free-standing HfO2 slab (parent phase: polar orthorhombic Pca21, orientation: (110), cation layers: 8), polar axis c, with 4 H2O taken up on each face per 36 Å² cell by one-shot HSE06 on r²SCAN+rVV10 orbitals and geometries (remark: this method missed its lab check; some molecules are loosely bound and turn easily; sensitive to the arrangement of H; the k-mesh can miss a band edge) => ionisation energy (from the bulk band edge, mean of both faces) 7.51 eV